Computed values

vdW-DF2 run on Ba2CuGe2O7 [P-421m] (remark: doubtful: it includes the strain energy of another functional's geometry) finished: ΔEf = -2.2 eV per atom